LDA predicts that molybdenite (molybdenum disulfide) [P6₃/mmc, hexagonal] has a calculated width of the largest electronic gap close to E_F of 0.694 eV and a calculated highest occupied to lowest unoccupied eigenvalue gap of 0.694 eV.

MACE-MPA-0 (machine-learned potential) predicts that the (010) surface of SiGe [Amm2] (9.9 Å film, hydrogen-capped) has a surface energy referenced to the bulk and molecular H₂ of 0.182 J/m2.

BLYP gives the (001) surface plane of Pt₃Li₂B [P4₃32, cubic] (5.1 Å slab) an average DOS within approximately ±0.2 eV of the Fermi level of 0.314 states/eV per atom.

PBE+D3(BJ) gives ordered In₀.₅Ga₀.₅Se [P6₃mc, hexagonal] a calculated lowest direct bandgap of 0.391 eV.